At the r²SCAN level, a pair made of a silicon atom occupying a hafnium lattice site and hydrogen in an interstitial position in monoclinic HfO₂ (P2₁/c) (spin state with total moment 0 μB for defect charge +1 and 1 μB for defect charge 0) (remark: one charge is never the lowest (negative U); the host also self-traps holes; such energies were too low in their lab check) shows a vertical emission energy if radiative (hole capture at charge 0) of 0.92 eV.
At the rev-vdW-DF2 level, the band of the Si-O stretch of OH bonded to Si (mixed with the motion of the slab's own bonds; bend of OH bonded to Si; the higher in wavenumber of 2 such; 6 modes per cell) at the reacting site after the step Hf-O-H* + ZrCl4 → Hf-O-ZrCl3* + HCl (earlier: HfCl4 binds at O-H and loses Cl as HCl, then H2O replaces the grafted group's Cl with OH, releasing HCl (three times)) on hydroxylated α-cristobalite SiO₂(101) (single silanols, 4.9 OH/nm²) (cell covering 1.6 square nanometres) (remark: not checked against measurements; the product may have lower forms) shows an infrared intensity (per cell, field normal to the surface) of 67 km/mol.
At the PBE0-D3(BJ) on r²SCAN+rVV10 geometries level, one Ne atom in a-GeSe₂ (energetically preferred site in one glass model, centered 3.45 Å from the nearest atom of the unperturbed network, closest approach Ne–Se at 3.50 Å) (remark: not checked against measurements; a learned potential made the glass) shows a solution energy (from the free gas, negative if bound) of -0.07 eV.
According to HSE, Cl on O's site next to Cl on O's site in alpha-Al2O3 (R-3c) (charge +1, spin 1/2, about C1 symmetry, nucleus: O with 4 Al at 1.84 to 1.97 Å, 2.63 Å from the atom with the most spin) (remark: this charge is never the stable one) has a net p spin on the atom (in its PAW sphere) of 0.051 electrons.
According to HSE, near-interfacial O_i defect in an a-HfO₂/a-In₃GaZn₂O₈ stack (in amorphous HfO₂, 5.9 Å away from interface 1, relaxed coordination 2 × Hf + 1 × O in charge state +2 and 3 × Hf in charge state -2) (remark: one site in one model; includes a wider rearrangement of the stack; the defect moves or rebonds away from this site; not converged with the cell's size; its depth differs with its charge; this method missed its lab check) has an effective correlation energy U (charge -1) of -0.60 eV.
At the LAK on r²SCAN geometries level, Cl:CdS in the wurtzite (P6₃mc) structure at [Cl] = 5.5×10²⁰ cm⁻³, i.e. 2.78% of the S sites (without spin-orbit coupling, r2SCAN+rVV10 cell size and shape kept as before doping, periodically spaced neutral dopants) (remark: the same calculation in HSE06 missed its lab check) shows a rise of the absorption edge (undoped host with as many electrons in rigid bands) of 1.026 eV, an optical effective mass (undoped host with as many electrons in rigid bands) of 0.382 m_e and a unscreened plasma energy (undoped host with as many electrons in rigid bands) of 1.41 eV.
According to HSE, a pair made of a lithium atom occupying a zinc lattice site and a zinc antisite on the gallium site in InGaZnO₄ (P2/m) (Ga and Zn ordered in rows, charge -1, spin 1/2, about C1 symmetry, nucleus: Zn with 4 O at 1.97 to 1.99 Å, 1.97 Å from the atom with the most spin) (remark: the isotropic part lacks core polarization) has a principal ⁶⁷Zn hyperfine value (smallest in size) of -17.8 MHz, a principal ⁶⁷Zn hyperfine value (middle in size) of -18.1 MHz and a principal ⁶⁷Zn hyperfine value (largest in size) of -21.1 MHz.
According to LAK with a full core hole on r²SCAN geometries, an O atom (neighbours Zn at 1.97 Å (which has 4 O), Zn at 1.98 Å (4 O), Zn at 2.02 Å (4 O), In at 2.16 Å (6 O)) in amorphous InZnO_x (In/Zn = 1/2) (defect-free quenched configuration #3, spectral broadening 1 eV, measured ZnO peak used as the energy calibration standard) (remark: not checked against measurements; a learned potential made the glass) has a peak cross-section of the O K-edge absorption (1st of 3 peaks) of 1.05 Mb, a peak cross-section of the O K-edge absorption (2nd of 3 peaks) of 0.88 Mb and a peak cross-section of the O K-edge absorption (3rd of 3 peaks) of 0.36 Mb.
At the transition-state theory with Eckart tunneling on ωB97M-V//ωB97X-D3(BJ) level, the gas-phase silylation Co(Me-amd)2 + SiH4 → Co(Me-amd)(SiH3) + HMe-amd (HMe-amd: N,N'-dimethylacetamidine, Me-amd: N,N'-dimethylacetamidinate) (remark: not checked against measurements) shows a log10 of the reaction probability per collision (100 °C, high-pressure limit) of -16.3, a log10 of the reaction probability per collision (200 °C, high-pressure limit) of -13.5, a log10 of the reaction probability per collision (300 °C, high-pressure limit) of -11.7 and a log10 of the reaction probability per collision (400 °C, high-pressure limit) of -10.3.
According to PBEsol ΔSCF on r²SCAN+rVV10 geometries, an N atom (bonded to 2 C and Si, and to In of the surface; one of 2 alike) of intact adsorbed SiMe2(NMe2)2 on bare bixbyite In2O3(111) (coverage 0.56 per nm²) (remark: its lab check passed, but had no case like this) has a core-level N 1s binding energy (from the vacuum level of the adsorbate-free surface, calibrated to one measured line) of 404.95 eV.
According to PBE0-D3(BJ)/SMD//B3LYP-D4 with no outer waters, the aqueous conversion of [Fe(C3H3O4)(H2O)5]⁺ (octahedral, quintet, ligand bound by 1 carboxyl O, protonated at carboxyl O) to [Fe(C3H3O4)(H2O)4]⁺ (octahedral, quintet, ligand bound by 2 carboxyl O, protonated at carboxyl O) (balanced by liquid water; ligand, in any protonation state: malonate) (remark: not checked against measurements) has a standard Gibbs energy change at 25 °C of -3.9 kJ/mol.
At the r²SCAN level, diamond-cubic Si (Fd-3m) with 3.12% of its atoms replaced by Be (1.5×10²¹ cm⁻³) (periodic charge-neutral doping, pristine r2SCAN lattice constants, SOC not included) (remark: not checked against measurements) shows a dopant scattering potential for holes (rms matrix element times cell volume, between states 0.82 Å⁻¹ apart and 0.32 eV from the band edge) of 120 eV Å³.
At the binary-encounter-Bethe (BEB) theory on G0W0 levels//ωB97X-D3(BJ) level, gaseous Ti(NH2)2 (name: diamidotitanium) (remark: not checked against measurements) shows a peak total electron-impact ionization cross section of 10.9 Å² and an electron energy at the peak of the ionization cross section of 72 eV.
At the rev-vdW-DF2 level, the loss of one O atom from adsorbed OOH to the Pt(111) surface, leaving OH* and O* (remark: this method missed its lab check; no saddle was found on the path) shows an energy of the proposed path's top above the adsorbed reactant of 0.00 eV.
At the HSE06 at r²SCAN's lattice level, a carbon atom occupying an oxygen lattice site in HfZrO₄ (Pc) (polar orthorhombic phase, Hf and Zr in alternate (001) planes, charge +3, at a 4-fold site of O, C1 symmetry, local vibrational mode: the 2nd highest of 2, an asymmetric O-C-O stretch) (remark: its lab check passed, but had no case like this) shows a harmonic wavenumber of 1053 cm-1.
At the r²SCAN+rVV10 level, the band of the Mo-O stretch of O bonded to Mo (one mode per cell) at the reacting site after the step MoO2Cl2 → MoO2Cl* + Cl* on adsorbate-free AlN(101̄0) (cell covering 0.9 square nanometres) (remark: not checked against measurements; the product may have lower forms) shows an infrared intensity (per cell, field normal to the surface) of 0.7 km/mol.
At the optB88-vdW//rev-vdW-DF2 level, Al(acac)(CH₃)(a) → Al(acac)(a) + CH₃(a) at Rh(100) (acac: acetylacetonate) (remark: the same calculation in rev-vdW-DF2 missed its lab check) shows an activation barrier from the adsorbed reactant of 0.84 eV.
According to HSE, an arsenic vacancy defect in AlAs (spin state with total moment 0 μB for defect charge +1 and 1 μB for defect charge 0) (remark: one charge is never the lowest (negative U); such values missed their lab check) has an emission width at 0 K (hole capture at charge 0) of 0.22 eV.
According to PBEsol + Landauer transport, manganese at the symmetric [1̄11] tilt boundary Σ13 (431) of bcc molybdenum (occupying Mo lattice sites, 3.95 solutes per nm²) (remark: the same calculation in r2SCAN missed its lab check on pure metals' clean boundaries; what a magnetic solute adds depends strongly on the functional; the functionals differ on the solute's moment; may not be converged) has a specific resistance added to the clean boundary's of 0.056 fΩ m², a specific resistance of 0.827 fΩ m², a mean electron reflection probability of 50.3 % and a Landauer conductance per area of 0.6084 ×10¹⁵ S/m².
According to r²SCAN+rVV10 with spin–orbit coupling, OH₂-for-Se substitution in a suspended 2H-WSe₂ monolayer (remark: depends on the cell's size; the same atoms are lower as another defect; such values missed their lab check) has a transition level above valence band (0/-1) of 1.63 eV, a transition level below conduction band (0/-1) of -0.21 eV and a transition level relative to the vacuum level (0/-1) of -3.46 eV.
According to r²SCAN+rVV10//rev-vdW-DF2, SiH₂Cl₂(ads) → SiH₂Cl(ads) + Cl(ads) on NbSi₂(101̄2) (Si termination, Nb precoverage 16.9 nm⁻²) (1.53 nm² of surface per periodic cell) (remark: the same calculation in rev-vdW-DF2 missed its lab check on clean surfaces' barriers; the layer has a lower arrangement that the search missed; the surface itself rearranges; the layer is metastable; further bonds break past the saddle) has an energy of the transition state relative to the gas-phase reactant of -3.51 eV.
At the rev-vdW-DF2 level, an adsorbed I atom on the Si-terminated TaSi₂(101̄2) surface precovered with 3.9 N(CH₃)₂/nm² (1.53 nm² of surface per periodic cell) shows a net Bader charge on the adsorbate of -0.40 e, a work function change on adsorption of 0.10 eV and a highest harmonic wavenumber of the adsorbate of 105 cm-1.
At the PBEsol on HSE06 geometries level, a pair made of a boron atom occupying a silicon lattice site and a magnesium atom occupying a silicon lattice site in 4H-SiC (P6₃mc) (4H polytype, charge -1, spin 1, on the quasi-cubic site of Si and the quasi-cubic site of Si, about C1 symmetry, nucleus: Si with 4 C at 1.88 to 1.90 Å, 1.88 Å from the atom with the most spin) (remark: the ground state is unsure) shows a net spin on the atom (in its Voronoi cell) of 0.014 electrons.
At the rev-vdW-DF2 level, interstitial F beneath the mixed Si/Ti-terminated (131) surface of C54 TiSi₂ (axes a < b < c, 1.4 F atoms/nm², most stable site at most 2.15 Å below the surface) (remark: a host atom moved far off its site; metastable, as a structure with a displaced host atom lies lower) shows a vibrational frequency of F in the fixed host (lowest of three modes) of 247 cm⁻¹, a vibrational frequency of F in the fixed host (middle of three modes) of 310 cm⁻¹ and a vibrational frequency of F in the fixed host (highest of three modes) of 360 cm⁻¹.
At the DD-r²SCAN level, a pair made of a magnesium atom occupying a zirconium lattice site and a nitrogen atom occupying an oxygen lattice site in monoclinic ZrO₂ (ground-state structure at each charge state q) (remark: not checked against measurements) shows a relaxation volume (charge +2, Fermi level at the valence band top) of 3.7 Å³ and a relaxation volume (charge +2, Fermi level at the conduction band bottom) of 4.4 Å³.
According to PBEsol on HSE06 geometries, a substitutional rhenium impurity in diamond (C) (charge +1, spin 1, about Td symmetry, nucleus: C with 4 C at 1.52 to 1.54 Å, 5.06 Å from the atom with the most spin, mean of 12 alike) has an isotropic ¹³C hyperfine coupling a of 1.04 MHz, an axial ¹³C hyperfine coupling b (A∥ = a + 2b) of 0.20 MHz and a net spin on the atom (in its Voronoi cell) of 0.002 electrons.
At the r²SCAN on PBEsol geometries level, site-exchange disorder in Ru₂Al₃ (I4/mmm) (S = 0.00, where S = 1 is full order and S = 0 a random alloy, magnetic moments started ferromagnetic) (remark: the lattice partly rebuilt itself on relaxing; a cell changed shape, which a film might not allow; this functional tends to overestimate metals' moments; relaxed without spin) shows a density of states at the Fermi level of 0.50 states/(eV atom) and an energy above the perfect crystal of 0.358 eV/atom.
According to r²SCAN+rVV10, H adatom on free-standing monolayer BiOCl (remark: the same atoms are lower as another defect; not checked against measurements) has a binding energy of the free neutral atom to the sheet (positive if bound) of 0.13 eV.
According to PBEsol on r²SCAN geometries, one impact of a neutral 5 eV Cl atom on Br-Si(100)(2×1) with one Si-Br bond on each dimer atom (impinging along the normal, aimed 0.1 Å from the highest Si, with the line 0.77 Å from an Br atom 2.1 Å over the top and 0.10 Å from an Si atom in the top level, surface at 0 K, at maximum projectile force) (remark: not checked against measurements; one trajectory, not a mean) has a potential energy (relative to the slab at rest and the projectile far away) of 2.26 eV.
According to r²SCAN, an O atom (bonded to 2 Ga and 1 Zn; 2.78 Å from the defect) at an O vacancy holding one H (charge +1; as H on metal; the missing O was bonded to 2 Ga and 1 Zn; nearest metals Ga at 1.8 Å, Zn at 2.1 Å, Ga at 2.7 Å, Ga at 3.6 Å and Ga at 3.6 Å) in amorphous GaZnO_x (Ga/Zn = 2/1) (remark: such values missed their lab check; a learned potential made the glass) has a quadrupole coupling C_Q of ¹⁷O of 5.51 MHz and a field-gradient asymmetry η of 0.65.
According to HSE06 on r²SCAN geometries, InAs (F-43m) (in shear on (111) along [1-10], other stresses relaxed) (remark: the same calculation in r2SCAN missed its lab check; a rough estimate, from a coarse k-mesh) has an ideal shear strength (estimated at r2SCAN's peak strain) of 4.95 GPa.
According to RPBE on rescaled r²SCAN geometries, B at a vacancy trap on the Ta sublattice of Ta₂N (P3̄1m) (B adjacent to 5 Ta and 2 N) (remark: not checked against measurements; the lowest interstitial has a host atom off its site, which may take a high barrier to reach; in the undisturbed crystal it would dissolve less, bind to vacancies more strongly and perhaps move faster; a site further from the vacancy may bind it more) has a binding energy of interstitial B to the vacancy (positive if they attract, without zero-point energy) of 0.02 eV and a binding energy of interstitial B to the vacancy (positive if they attract, with zero-point energy from r2SCAN) of 0.04 eV.